Calculations on LiLuMgN$_2$ (P3m1) with r²SCAN yield a mass per unit volume of 6.81 g/cm³, an energy relative to competing phases of 40 meV per atom and a cohesive energy (E$_{coh}$) of 4.69 eV per atom.
Calculations on MgCo4BeSi2 (P4/mmm) with r²SCAN yield a mass per unit volume of 6.51 g/cm³, an energy relative to competing phases of 54 meV per atom, a cohesive energy (E$_{coh}$) of 4.55 eV per atom and a DOS at the Fermi level of 0.17 per eV per atom.
With r2SCAN+rVV10, we obtain for thallium(I) phosphate (Imm2) a mass per unit volume of 8.31 g/cm³ and a cohesive energy (E$_{coh}$) of 4.41 eV per atom.
Calculations on Li$_2$MgPH (P4/mbm) with r2SCAN+rVV10 yield a mass per unit volume of 1.89 g/cm³ and a cohesive energy (E$_{coh}$) of 2.82 eV per atom.
Calculations on RbIn$_4$ (I4/mmm) with r²SCAN yield a mass per unit volume of 5.83 g/cm³, an energy relative to competing phases of -36 meV per atom, a cohesive energy (E$_{coh}$) of 2.31 eV per atom and a DOS at the Fermi level of 0.33 per eV per atom.
Calculations on SrYS2 (R-3m) with r²SCAN yield a mass per unit volume of 4.18 g/cm³, an energy relative to competing phases of 22 meV per atom and a DOS at the Fermi level of 0.25 per eV per atom.
Calculations on CeCl2F6 (Imm2) with r2SCAN+rVV10 yield a mass per unit volume of 3.69 g/cm³, an energy relative to competing phases of 122 meV per atom and a cohesive energy (E$_{coh}$) of 3.71 eV per atom.
With GGA-PBEsol, we obtain for ZrSiP (Pnma) a mass per unit volume of 5.08 g/cm³ and a DOS at the Fermi level of 0.64 per eV per atom.